DFT results

We ran transition-state theory on optB88-vdW//r2SCAN+rVV10 (no better than guessing on published processes) on the initial uptake of TaCl5 with no inhibitor on bare Mo(110) versus amorphous SiO2 with 4.1 OH per nm² (precursor at 10 Pa) (remark: r2SCAN+rVV10 missed its lab check on sticking probabilities; first steps on ideal surfaces, not a film's selectivity; one patch of a glass that a learned potential made; the slab has a lower form; this approach missed its lab check on selectivity; uptake on Mo(110) may be too high) and found that its log10[uptake rate on Mo(110) / uptake rate on SiO2] at 250 °C is 0.0, its log10[uptake rate on Mo(110) / uptake rate on SiO2] at 400 °C is 0.1 and its log10[uptake rate on Mo(110) / uptake rate on SiO2] at 550 °C is 0.2.